compound, symmetry, system, theory, remark, result, experiment
yttrium titanium germanide YTi2Ge2, #139, -, r²SCAN, -, density 5.708 g/cm³; mean distance to the nearest neighbour 2.688 Å; lattice constant a 4.053 Å; lattice constant c 11.69 Å; mean distance from the Ti site to its 8 nearest neighbours 2.740 Å, -
B2CSe, #122, -, GGA-PBEsol, doubtful, static dielectric constant 10.4, -
PtPdAl2 intermetallic, #225, -, LDA, -, formation energy -0.99 eV per atom, -
W3VC2Si2, P3m1, -, PET-OMat-S (machine-learned potential), without LO-TO splitting, highest zone-center phonon 624 cm⁻¹, -
barium magnesium telluride Ba4MgTe5, #139, -, BLYP, -, electron effective mass 0.43 electron masses, -
thallium scandium fluoride TlScF6, #148, P = 15 GPa, r²SCAN, without LO-TO splitting, highest zone-center phonon 616 cm⁻¹, -
samarium rhodium carbide SmRh3C, #221, -, PBEsol+U, -, magnetic moment 1.03 μB per atom, -
strontium calcium cadmium oxide SrCa2Cd3O6, #12, -, EV93, doubtful, hole mass (harmonic mean over directions) 1.048 m_e, -
Sr2Ag intermetallic, #58, P = 2 GPa, r2SCAN+SOC, -, volume 39.8 Å³ per atom, -
W2NbC2Si, Cm, -, HSEsol+SOC, -, density of states within about 0.2 eV of the Fermi level 0.399 states/eV per atom, -
W, #191, -, mBEEF, -, density of states within about 0.2 eV of the Fermi level 1.270 states/eV per atom; mean Fermi velocity 3.787 10⁵ m/s, -
BaAu2SiTe3Se, #1, -, r²SCAN, -, volume 32.3 Å³ per atom, -
α-BiFeO3, -, uniaxial strain ∥ [0001]: -1.5%, DD-PBE0, -, theoretical smallest direct gap 2.005 eV; largest spin moment on one atom 3.879 μB, "unstrained BiFeO3 (perovskite, R3c): ordered moment 3.7 μB (for Fe, neutron diffraction)"
hafnium aluminum silicide Hf2AlSi2, #71, (010) plane strained biaxially by +1.6%, r2SCAN+SOC, -, volume 16.8 Å³ per atom, -
TaNb2V2 intermetallic, #8, -, GGA-PBEsol, -, bulk modulus 189 GPa, -
Mg4RhAg, P4/mmm, -, LDA, -, lowest optical phonon at the zone centre (negative if imaginary) 66.32 cm⁻¹, -
BaY2O4, Fd-3m, -, HSE06, -, theoretical band gap 4.82 eV, -
Cu2MgSiSe2Te2, #5, -, GGA-PBEsol, -, electron effective mass 0.10 electron masses, -
titanium indium nitride Ti7InN2, #225, -, GGA-PBEsol, -, bulk modulus 172 GPa, -
scandium lead titanium oxide Sc2PbTiO6, #146, -, r²SCAN, -, theoretical band gap 2.81 eV, -
CV2, P-3m1, -2.4% uniaxial strain along [11-20], MS-B86bl, doubtful, mean Fermi velocity 2.307 10⁵ m/s, -
RbPtO6Cl, #149, uniaxial strain ∥ [0001]: -1%, r²SCAN, without LO-TO splitting, highest zone-center phonon 749 cm⁻¹, -
TiNi2 intermetallic, #63, uniaxial strain ∥ [010]: -1%, r²SCAN, "doubtful: the average over energy may be far from the value at the Fermi level itself, and can even change the other way", density of states within about 0.2 eV of the Fermi level 0.863 states/eV per atom, -
Ge5Si, P-3m1, -, GGA-PBEsol, doubtful, lattice thermal conductivity along the c axis at 300 K 24.27 W/(m K), -